{"compound": "Br₆HfIn₂", "space_group": "C2/m, monoclinic", "method": "GGA-PBEsol", "formation energy per atom [eV/atom]": -1.2}
{"compound": "ZrTi2Ru", "space_group": "P4mm", "method": "HSE", "formation energy per atom [eV/atom]": -0.4}